4H-SiC (P63mc), interstitial Ta, 4H polytype, charge 0, spin 1/2, about C3v symmetry, nucleus: Si with 4 C at 1.87 to 1.89 Å, 3.68 Å from the atom with the most spin, mean of 3 alike / DD-PBE0 on HSE06 geometries / net spin on the atom (in its Voronoi cell): 0.005 electrons
diamond cubic Si (Fd-3m), Ge on Si's site next to interstitial N, charge 0, spin 1/2, about Cs symmetry, nucleus: Si with 4 Si at 2.36 to 2.45 Å, 5.67 Å from the atom with the most spin / HSE06 / net spin on the atom (in its Voronoi cell): 0.058 electrons / net s spin on the atom (in its PAW sphere): 0.010 electrons / net p spin on the atom (in its PAW sphere): 0.020 electrons